At the r²SCAN+rVV10 level, Si(110), H-capped at every top Si atom, with Br in place of 9.6 H per nm² (1.25 nm² supercell) (remark: a rebuilt layer, which a real surface needn't reach) shows a mean net atomic charge (Bader) of added Br with 1 Si neighbours of -0.67 e and an average Br–Si bond length of added Br bonded to 1 Si of 2.229 Å.

At the rev-vdW-DF2 level, Nb-doped 2H-WS$_2$ monolayer (free-standing) with Nb replacing W and a neighbouring adsorbed H atom (remark: the same atoms are lower as another defect; not checked against measurements) shows a formation energy when neutral (from bcc Nb, H2 gas and bcc W) of -0.16 eV.